* TiNiSnS3, sheet: PBEsol mean density of states in a window of roughly ±0.4 eV centred on EF 0.352 states/eV per atom
* ZnK3F6 (space group I4/m), Ba_K (8-fold site), site fraction 1/9: r2SCAN mean density of states in a window of roughly ±0.4 eV centred on EF 0.529 states/eV per atom
* InGa3As3Sb (space group R3m), Cd substituting for Ga (site 1 of 3), 1 in 12: r2SCAN+D3(BJ)+SOC mean density of states in a window of roughly ±0.4 eV centred on EF 0.080 states/eV per atom
* FeYSi (space group P4/nmm): r2SCAN mean density of states in a window of roughly ±0.4 eV centred on EF 0.767 states/eV per atom